Simulation summary

[r2SCAN] hexagonal Bi3CuTi5 (P6_3/mcm, #193): magnetic moment = 0.00 μB per atom
[r²SCAN+U+rVV10] CdMn2Cl6 (P-31m): calculated least direct gap = 3.96 eV
[r2SCAN] orthorhombic Fe2Tm3Ge3 (Cmcm, #63) (remark: 4f moments left out): magnetic moment = 0.00 μB per atom
[r²SCAN+rVV10] orthorhombic Ti3Ca4O10 (Pbca, #61), (010) facet: surface energy = 1.26 J/m²
[r²SCANh] monoclinic NbZrO4 (C2/m, #12): electronic permittivity = 5.34, lowest optical vibration at Γ = -102 cm⁻¹, highest vibration at Γ, with the longitudinal shift = 947 cm⁻¹
[r2SCAN] hexagonal barium monoaluminate (BaAl2O4) (P6_3, #173): density = 4.07 g/cm³, energy above competing phases = -22 meV/atom, cohesive energy = 6.27 eV/atom
[HSE06] triclinic Mg11Ba6F34 (P-1, #2): calculated band gap = 9.04 eV
[PBEsol] LiGa (Fd-3m): phonon-limited resistivity at 300 K = 37.8 μΩ cm
[r2SCAN] ilmenite magnesium metastannate: formation energy = -2.32 eV per atom
[Slack's formula on r²SCAN+U's elastic constants] monoclinic V4MnCoO12 (C2/m, #12): lattice thermal conductivity at 300 K by Slack's formula = 3.9 W/(m K)
[r2SCAN] rhombohedral Zr5Sc2O13 (R3, #146): volume = 11.5 Å³ per atom
[r2SCAN] tetragonal ordered Hf0.2Zr0.8C (I4/m, #87): bulk modulus = 234 GPa
[r2SCAN] rhombohedral CrIn3Mg2S8 (R-3m, #166): free path beyond which half of the heat is carried at 300 K by the Boltzmann equation in r2SCAN = 172.9 nm, share of the heat-carrying phonons' scattering that is by four-phonon collisions at 300 K by the Boltzmann equation in r2SCAN = 5.8 %, rise in the lattice thermal conductivity in r2SCAN at 300 K with one isotope of each element = 0.37 %
[r2SCAN] tetragonal NiYC (P4_2/mmc, #131): phonon-limited resistivity at 300 K = 8.9 μΩ cm
[r²SCAN+rVV10] Sc2SnTe4 (C2/m), (001) surface: surface energy = 0.39 J/m²
[r²SCAN with the coupling to phonons] rhombohedral PdSr8N4 (R-3m, #166): Sommerfeld coefficient γ in r2SCAN, with any correction for spin-orbit coupling = 8.66 mJ/(mol K²)